Calculated properties

A surface N atom (bonded to 4 Ta, and to Si of the adsorbate; 0.3 Å above the adsorbate-free surface's top heavy atom) beside intact adsorbed Si2Cl6 on clean c-TaN(100) with a distorted structure (areal coverage of 0.65 per square nanometer) was studied in r2SCAN+rVV10 (remark: the thin slab distorts; the surface is metastable, as it has a lower form; partly dissociated, with a bond stretched by over 18%), where its length of the shortest nitrogen–tantalum bond equals 2.19 Å, its largest bonded N–Ta distance equals 2.25 Å and its N(surface)-Si(adsorbate) bond distance equals 1.78 Å.